{"compound": "reaction Ru(CH2CHCH2)2(cod)* + O* → Ru(CH2CHCH2)(cod)* + CH2CHCH2O* on Ru(0001)", "system": "cod: 1,5-cyclooctadiene", "method": "harmonic transition-state theory on rev-vdW-DF2", "remark": "this method missed its lab check on barriers; only an estimate, as no saddle converged", "log10 of the forward rate constant in s⁻¹ (200 °C, per site at unit coverages)": -1.9, "log10 of the forward rate constant in s⁻¹ (300 °C, per site at unit coverages)": 0.7, "log10 of the forward rate constant in s⁻¹ (400 °C, per site at unit coverages)": 2.5, "log10 of the backward rate constant in s⁻¹ (300 °C, per site at unit coverages)": -13.1}
{"compound": "CH3CHCHC* → CH2CHCHC* + H* on Mo(110)", "method": "harmonic transition-state theory on r2SCAN+rVV10//rev-vdW-DF2", "remark": "the same calculation in rev-vdW-DF2 missed its lab check on barriers", "log10 of the forward rate constant in s⁻¹ (200 °C)": 8.5, "log10 of the forward rate constant in s⁻¹ (300 °C)": 9.2, "log10 of the forward rate constant in s⁻¹ (400 °C)": 9.8, "log10 of the backward rate constant in s⁻¹ (300 °C, per site at unit coverages)": 2.2}